Conduction electrons in rhombohedral PdZnBi2O6 (R3) was studied in r2SCAN with spin–orbit coupling (remark: The undoped crystal's own electrons and holes change the coefficient by 10 μV/K or more up to 10¹⁹ per cm³ at 900 K, and the second set's often at heavier doping and lower temperature too. Those values hang on the gap, and on giving electrons and holes the same relaxation time. r2SCAN usually makes a gap too narrow. HSE06 gives these bands a gap of 1.74 eV), where its thermoelectric power (TEP) at 600 K with doping of 1e+18 per cubic centimetre equals -630 uV/K, its thermoelectric power (TEP) at 600 K with doping of 1e+19 per cubic centimetre equals -434 uV/K, its thermoelectric power (TEP) at 600 K with doping of 1e+20 per cubic centimetre equals -241 uV/K and its thermoelectric power (TEP) at 600 K with doping of 1e+21 per cubic centimetre equals -84 uV/K.

Within r²SCAN, Ti2Ni2SnSb (I-42d) is found to have a Ti c-axis RMS displacement at 298 K of 0.071 Å, a 298 K rms displacement ⟨u_⊥c²⟩^(1/2) of titanium atoms of 0.072 Å, a Ni c-axis RMS displacement at 298 K of 0.072 Å, a 298 K rms displacement ⟨u_⊥c²⟩^(1/2) of nickel atoms of 0.072 Å, a Sn c-axis RMS displacement at 298 K of 0.068 Å and a 298 K rms displacement ⟨u_⊥c²⟩^(1/2) of tin atoms of 0.068 Å.